Simulation summary

| Formula | Space group | Method | Result |
|---|---|---|---|
| Sr2Pt3AuSi4 | P-4m2 | r2SCAN | Au quadrupolar coupling magnitude 66.7 MHz; highest ν_NQR(Au) 33.3 MHz |
| Hg3(BO3)2 | R-3c | r2SCAN+rVV10 | B quadrupolar coupling magnitude 2.51 MHz; highest ν_NQR(B) 1.25 MHz |
| NaAuGeTe3 | P21/m | r2SCAN+rVV10 | Au quadrupolar coupling magnitude 353 MHz; highest ν_NQR(Au) 178 MHz |
| Nb2Ir2In intermetallic | P4/mbm, #127 | r2SCAN | Ir quadrupolar coupling magnitude 204 MHz; highest ν_NQR(Ir) 111 MHz |
| Mg2Pd2Pt4B (magnesium palladium platinum boride) | I4/mmm, #139 | r2SCAN | Pd quadrupolar coupling magnitude 31.7 MHz; highest ν_NQR(Pd) 9.51 MHz; principal EFG component V_zz at the Pt site -9.75 ×10²¹ V/m²; η_Q(Pt) 0.13 |
| SrIr6In12 | R-3m | r2SCAN | Ir quadrupolar coupling magnitude 94.3 MHz; highest ν_NQR(Ir) 49.0 MHz |
| La2Ni4IrSn3 intermetallic | P-4m2, #115 | r2SCAN | Ir quadrupolar coupling magnitude 57.3 MHz; highest ν_NQR(Ir) 28.7 MHz |
| C12H11Cl2HgNO3 | P-1, #2 | r2SCAN+rVV10 | Hg quadrupolar coupling magnitude 364 MHz; highest ν_NQR(Hg) 197 MHz |
| Sc4PtAgAu2 intermetallic | R-3m, #166 | r2SCAN | Au quadrupolar coupling magnitude 34.6 MHz; highest ν_NQR(Au) 17.3 MHz |
| Nb3PdAu intermetallic | I4mm, #107 | r2SCAN | Au quadrupolar coupling magnitude 165 MHz; highest ν_NQR(Au) 82.6 MHz |
| Mn6RuIr intermetallic | P4/m, #83 | r2SCAN | Ir quadrupolar coupling magnitude 21.0 MHz; highest ν_NQR(Ir) 10.5 MHz |
| Ba2MgZn4Ga3 | P-4m2 | r2SCAN | Mg quadrupolar coupling magnitude 1.25 MHz; highest ν_NQR(Mg) 0.375 MHz |